Computed values

At the PBE level, bcc Fe (Im-3m, cubic) shows a DOS near E_F (about ±0.2 eV) of 0.966 states/eV per atom, a ⟨v_F⟩ of 3.999 10⁵ m/s, a DOS spin polarization near E_F of 46.27 %, a G_VRH of 84.31 GPa, a polycrystalline Young's modulus (Hill) of 221.4 GPa and a C11 of 287.2 GPa. Experiment gives it a shear modulus of 82 GPa (α, 293 K), a Young's modulus of 210 GPa (welded) and a C11 of 226 GPa (α, 298 K).
At the WC level, ZrTiWSi6 (P2) (+1.5% biaxial strain in the (001) plane) shows a DOS near E_F (about ±0.2 eV) of 0.270 states/eV per atom.
At the PBE level, Sr2RuSnO6 (I4/m) (-1% biaxial strain in the (100) plane) (remark: not the ground state) shows a DOS near E_F (about ±0.2 eV) of 0.400 states/eV per atom, a DOS spin polarization near E_F of -99.82 %, a highest spin moment of any atom of 1.410 Bohr magnetons, an elastic strain energy of 2.220 meV per atom and a mean biaxial stress (tension positive) of -2.665 GPa.
According to PBEsol, TaZrCN (P3m1, trigonal) (+1.2% uniaxial strain along [1-100]) has a DOS near E_F (about ±0.2 eV) of 0.721 states/eV per atom, a ⟨v_F⟩ of 2.962 10⁵ m/s, an elastic strain energy of 1.977 meV per atom and a stress along the uniaxial loading direction (positive for tension) of 4.875 GPa.